DFT results

According to r²SCAN, ZrTi2Fe4As4 (zirconium titanium iron arsenide) (space group Pm, No. 6) has a plasma energy ħω_p of 1.12 eV, a Fermi-surface rms average of v_F of 1.37 ×10⁵ m/s, a product of electrical resistivity ρ and carrier mean free path λ of 57.9 ×10⁻¹⁶ Ω m², a minimum unscreened plasma frequency of 0.90 eV, a max. plasma freq. of 1.26 eV and a ρλ along the most favorable axis of 46.5 ×10⁻¹⁶ Ω m².